We ran DFT (PBEsol) on gallium-site tantalum in zinc-blende gallium arsenide (F$\bar{4}$3m) (charge +2) (remark: from a small supercell, whose images affect the defect strongly) and found that its d_Ta–As (4 nearest As) is 2.48 angstrom and its harmonic tantalum–arsenic stretch constant for the 4 closest arsenic atoms is 10.0 eV/Å².